Computed values

hybrid DFT (HSE06) gives an In vacancy near the Al$_{2}$O$_{3}$/cation-terminated In$_{0.5}$Ga$_{0.5}$As(001) interface (6.4 Å into the In0.5Ga0.5As from interface 2, the lower cation-terminated (001) face of In0.5Ga0.5As against Al2O3, at a site bonded to 4 As) (remark: one site in one model; a metastable level; this method missed its lab check; includes rebonding) a Franck–Condon (vertical) charge transition level, -1 → -2, above the In$_{0.5}$Ga$_{0.5}$As valence band edge of 0.78 eV, an E$_{relax}$ after vertical transition (-1 → -2) of 0.42 eV, a Franck–Condon (vertical) charge transition level, -2 → -1, above the In$_{0.5}$Ga$_{0.5}$As valence band edge of 0.09 eV, an E$_{relax}$ after vertical transition (-2 → -1) of 0.27 eV and a mass-weighted structural difference between the equilibrium geometries in charge states -1 and -2 of 7.9 amu^½ Å. hybrid DFT (HSE06) gives a near-interface V_As in a pseudomorphic In$_{0.5}$Ga$_{0.5}$As/InP(001) heterostructure (3.7 Å from interface 1 on the In$_{0.5}$Ga$_{0.5}$As side, at a site with 2 Ga and 2 In nearest neighbours) (remark: one site in one model; one charge is only metastable; this method missed its lab check; includes rebonding) a Franck–Condon (vertical) charge transition level, +2 → +1, above the In$_{0.5}$Ga$_{0.5}$As valence band edge of 0.16 eV, an E$_{relax}$ after vertical transition (+2 → +1) of 0.70 eV and a mass-weighted structural difference between the equilibrium geometries in charge states +2 and +1 of 8.3 amu^½ Å.